Calculated properties

Calculations on LiLa(CO3)2 in C2/c with r2SCAN+rVV10 yield a ρ_calc of 3.95 g/cm³, a formation energy with respect to competing phases of -37 meV per atom and a cohesive energy of 6.22 eV/atom.

Calculations on CsGaS2-mC16 in C2/c with DD-r2SCANH with spin-orbit coupling yield a computed energy band gap of 5.50 eV.

Calculations on the (100) Ca4Cd3Pb surface in I4/mmm with DFT (r2SCAN) yield a surface energy per unit area of 0.66 J/m².

Calculations on LiSi2N3 in Cmc21 with DFT (r2SCAN) yield an aa component of the lattice thermal conductivity tensor at room temperature (BTE with r2SCAN force constants) of 50.34 W/mK, a b-axis lattice thermal conductivity at room temperature from the Boltzmann transport equation with r2SCAN of 70.14 W/mK, a c-axis κ_lat at room temperature from first-principles Boltzmann transport (r²SCAN) of 66.58 W/mK, a phonon mean-free-path at a normalised accumulated thermal conductivity of 0.5 at room temperature (Peierls–Boltzmann equation, r²SCAN) of 138.2 nm, a mean κ_lat at room temperature with no phonon–isotope scattering (r2SCAN phonon BTE) of 65.44 W/mK and a Γ_4ph/Γ_total of heat-carrying phonons at room temperature (r2SCAN, BTE) of 7.0 %.

With DFT (r2SCAN), we obtain for Y3Ni4Ga4 in Immm a shear elastic modulus of 38 GPa and an E of 101 GPa.

Calculations on stannite Cu2ZnSiTe4 in I-42m with DFT (r2SCAN) yield a formation enthalpy of -0.23 eV/atom.

Calculations on UWO5 in P222_1 with DFT (r2SCAN) (remark: without scattering by electrons or spins) yield an aa component of the lattice thermal conductivity tensor at room temperature (BTE with r2SCAN force constants) of 11.27 W/mK, a b-axis lattice thermal conductivity at room temperature from the Boltzmann transport equation with r2SCAN of 7.76 W/mK, a c-axis κ_lat at room temperature from first-principles Boltzmann transport (r²SCAN) of 9.40 W/mK, a mean κ_lat at room temperature with no phonon–isotope scattering (r2SCAN phonon BTE) of 9.50 W/mK and a lattice thermal conductivity along the most conductive direction at room temperature (BTE, r2SCAN) of 11.27 W/mK.

Experiment gives LaP (Fm-3m) a bulk modulus of 67 GPa. Calculations on rock-salt LaP with r2SCAN+rVV10 yield a bulk modulus of 78 GPa.